First-principles data

LaB6 (Pm-3m), Zr substituting for La, 1 in 4 by LAK (remark: doubtful: it includes the strain energy of another functional's geometry) → substitution energy 3.18 eV
Ga4Se3S (#156), silicon at the gallium position (SiGa) (site 1 of 4), sublattice concentration 1/16 by PBE+D3(BJ) → substitution energy 1.61 eV
CsCl-type IrAl, gallium at the aluminum position (GaAl), sublattice concentration 1/16 by PET-OMAD-S (machine-learned potential) → substitution energy 1.06 eV
MgHfSi2O7 (#5), aluminum at the magnesium position (AlMg), sublattice concentration 1/4 by PBE → substitution energy 2.93 eV
Y2ScInN4 (#10), hafnium at the yttrium position (HfY) (site 1 of 2), sublattice concentration 1/8 by vdW-DF (remark: doubtful: it includes the strain energy of another functional's geometry) → substitution energy 0.31 eV
ZrTi2N3 (C2/m), Mo substituting for Zr, 1 in 5 by vdW-DF-cx (remark: doubtful: it includes the strain energy of another functional's geometry) → substitution energy 2.70 eV
Ga2AlPAs2 (#156), selenium at the arsenic position (SeAs) (next to 4 Ga), sublattice concentration 1/8 by AM05 (remark: doubtful: it includes the strain energy of another functional's geometry) → substitution energy 0.35 eV
HgIn2Se4 (I-4), Au substituting for Hg, 1 in 5 by PBEsol → substitution energy 1.32 eV
HfPtSi2 (#31), germanium at the silicon position (GeSi) (next to 3 Hf, 4 Pt and 3 Si), sublattice concentration 1/16 by PET-MAD-S 1.6 (machine-learned potential) → substitution energy 0.55 eV
In4P3As (#160), lead at the indium position (PbIn) (site 3 of 4), sublattice concentration 1/16 by PET-OMat-S (machine-learned potential) → substitution energy 1.15 eV
CdI2-type HfS2, phosphorus at the sulfur position (PS), 1-in-18 doping, with +1.6% equibiaxial strain parallel to (0001) by PET-MAD-S 1.6+D3(BJ) (machine-learned potential) → substitution energy 2.69 eV
In3GaSe2S2 (#156), lead at the gallium position (PbGa), 1-in-4 doping, with -3% equibiaxial strain parallel to (0001) by PET-OMat-S+D3(BJ) (machine-learned potential) → substitution energy 1.09 eV
CuPt-ordered Ga2PAs, cadmium at the gallium position (CdGa) (next to 3 As and 1 P), sublattice concentration 1/14 by LDA (remark: doubtful: it includes the strain energy of another functional's geometry) → substitution energy 1.38 eV
Mg3Pt2Al (#227), iron at the platinum position (FePt), sublattice concentration 1/8 by PBEsol → substitution energy 2.35 eV
rhombohedral Sb2Te3 (#166), cadmium at the antimony position (CdSb), sublattice concentration 1/14 by PET-OMAD-S+D3(BJ) (machine-learned potential) → substitution energy -0.26 eV
InGa3P4 (R3m), S substituting for P (site 2 of 4), 1 in 16 by PBE → substitution energy 0.40 eV
Zr4Ru2N (#227), titanium at the zirconium position (TiZr) (6-fold site), sublattice concentration 1/16 by PET-OMat-S+D3(BJ) (machine-learned potential) → substitution energy -0.36 eV
Ti2InN3 (#164), carbon at the nitrogen position (CN) (next to 3 In and 3 Ti), sublattice concentration 1/12 by MACE-MPA-0 (machine-learned potential) → substitution energy 1.71 eV
chalcopyrite MgSiAs2 (I-42d), Te substituting for As, 1 in 16 by PBEsol → substitution energy 0.97 eV
LiNbS3 (R-3), Cd substituting for Li, 1 in 6 by PET-MAD-S 1.6 (machine-learned potential) → substitution energy 0.95 eV
B4N3P (#8), carbon at the nitrogen position (CN) (site 2 of 3), sublattice concentration 1/12 by PBE → substitution energy 0.96 eV
TiZrCN (R3m), B substituting for C (next to 3 Ti and 3 Zr), 1 in 8 by PBEsol → substitution energy 0.99 eV
In2Ga2AsSb3 (#1), aluminum at the gallium position (AlGa) (next to 4 Sb), sublattice concentration 1/8 by LDA (remark: doubtful: it includes the strain energy of another functional's geometry) → substitution energy -0.05 eV
MgCdTi2O6 (#146), zirconium at the titanium position (ZrTi) (site 1 of 2), sublattice concentration 1/8 by PET-OMat-S (machine-learned potential) → substitution energy -0.73 eV
rutile-type SiO2, nitrogen at the oxygen position (NO), sublattice concentration 1/16 by PBEsol → substitution energy 4.62 eV
Ga3AlP4 (#38), germanium at the phosphorus position (GeP) (next to 4 Ga), sublattice concentration 1/16 by vdW-DF-C09 (remark: doubtful: it includes the strain energy of another functional's geometry) → substitution energy 1.50 eV
InGaZnO4 (#160), cadmium at the gallium position (CdGa), sublattice concentration 1/4 by optB88-vdW (remark: doubtful: it includes the strain energy of another functional's geometry) → substitution energy 3.90 eV
ZrSnTe4 (#164), aluminum at the tin position (AlSn), sublattice concentration 1/4 by rVV10 → substitution energy -0.55 eV
BaSrCa2N2Cl2 (#160), sulfur at the chlorine position (SCl) (next to 3 Ca and 3 Sr), sublattice concentration 1/8 by PBE → substitution energy 1.51 eV
Ga2Al4PAs5 (P3m1), Si substituting for As (site 5 of 5), 1 in 15 by r2SCAN (remark: doubtful: it includes the strain energy of another functional's geometry) → substitution energy 2.48 eV
NaSn2As2 (#166), germanium at the arsenic position (GeAs), sublattice concentration 1/14 by PBE → substitution energy 0.95 eV
ScPb2TaO6 (#25), bismuth at the lead position (BiPb), sublattice concentration 1/8 by r2SCAN+rVV10 → substitution energy 1.83 eV